compound & symmetry & theory & remark & result \\
\hline
HgZnSeTe & #160 & GGA-PBE & doubtful & elastic constant C44 15.59 GPa; Poisson's ratio (Hill average) 0.322; longitudinal speed of sound in a polycrystal 3.175 km/s; transverse speed of sound in a polycrystal 1.627 km/s; elastic Debye temperature 174.6 K \\
Mn6AlSn & #187 & PET-OMat-S (machine-learned potential) & not the ground state & elastic constant C44 51.84 GPa; Poisson's ratio (Hill average) 0.249; longitudinal speed of sound in a polycrystal 4.737 km/s; transverse speed of sound in a polycrystal 2.738 km/s; elastic Debye temperature 382.0 K \\
SnC3 & #115 & PET-OMat-S (machine-learned potential) & - & elastic constant C44 122.4 GPa; Poisson's ratio (Hill average) 0.288; Vickers hardness (empirical estimate) 14.88 GPa; longitudinal speed of sound in a polycrystal 7.317 km/s; transverse speed of sound in a polycrystal 3.993 km/s; elastic Debye temperature 607.6 K \\
Cd2ZnS2Se & #156 & Stillinger-Weber (force field) & - & elastic constant C44 35.43 GPa \\
Mg2Zn4S3Se3 & P3m1 & PET-MAD-S 1.6 (machine-learned potential) & - & elastic constant C44 19.90 GPa; Poisson's ratio (Hill average) 0.315; longitudinal speed of sound in a polycrystal 4.869 km/s; transverse speed of sound in a polycrystal 2.530 km/s; elastic Debye temperature 299.9 K \\
Cu4HfS4 & #121 & PET-OMAD-S (machine-learned potential) & - & elastic constant C44 33.38 GPa; Poisson's ratio (Hill average) 0.317; longitudinal speed of sound in a polycrystal 4.742 km/s; transverse speed of sound in a polycrystal 2.454 km/s; elastic Debye temperature 314.2 K \\
Sn2CS & #194 & PET-OMAD-S (machine-learned potential) & - & elastic constant C44 48.41 GPa; Poisson's ratio (Hill average) 0.266; longitudinal speed of sound in a polycrystal 4.904 km/s; transverse speed of sound in a polycrystal 2.768 km/s; elastic Debye temperature 351.9 K \\
AlIn3O6 & #146 & SevenNet-l3i5 (machine-learned potential) & - & elastic constant C44 66.67 GPa; Poisson's ratio (Hill average) 0.310; longitudinal speed of sound in a polycrystal 6.323 km/s; transverse speed of sound in a polycrystal 3.319 km/s; elastic Debye temperature 483.4 K \\